DFT results

According to optB88-vdW//r²SCAN+rVV10, bis(ethylcyclopentadienyl)ruthenium adsorbed on a full inhibitor layer of acetylacetone (enol) (bound by Hacac + OH* → C5H7O2* + H2O; 2.8 per nm²), less one molecule per cell, on wurtzite-type CoO(0001) surface with a bridging OH coverage of 5.7 nm⁻² (model of the native oxide of Co) (1.40 nm² of surface per supercell) (remark: not checked against measurements; this method nearly closes the oxide's gap) has a ΔE_ads for the molecularly adsorbed state (negative = stable) of -1.02 eV.

At the rev-vdW-DF2//r²SCAN+rVV10 level, isopropoxodimethylaluminium adsorbed on a full inhibitor layer of acetylacetone (enol) (bound by Hacac → C5H7O2* + ½ H2; 2.7 per nm²), less one molecule per cell, on bare Cu(111) surface (1.48 nm² of surface per supercell) (remark: not checked against measurements) shows a ΔE_ads for the molecularly adsorbed state (negative = stable) of -1.51 eV.

At the optB88-vdW//r²SCAN+rVV10 level, tetrakis(dimethylamido)hafnium adsorbed on a full inhibitor layer of bis(dimethylamino)dimethylsilane (bound by SiMe2(NMe2)2 + H* → SiC4H12N* + C2H7N; 2.3 per nm²), less one molecule per cell, on m-ZrO2(-111) hydroxylated with 4.5 bridging OH nm⁻² (1.33 nm² of surface per supercell) (remark: not checked against measurements) shows a ΔE_ads for the molecularly adsorbed state (negative = stable) of -1.96 eV.

According to optB88-vdW//r²SCAN+rVV10, (cyclopentadienyl)tris(dimethylamido)hafnium adsorbed on a full inhibitor layer of CF3COOH (bound by CF3COOH + OH* → C2O2F3* + H2O; 4.2 per nm²) on non-crystalline HfO2 with 6.7 surface OH groups per square nanometer (1.19 nm² of surface per supercell) (remark: not checked against measurements; one patch of a glass that a learned potential made) has a ΔE_ads for the molecularly adsorbed state (negative = stable) of -0.99 eV.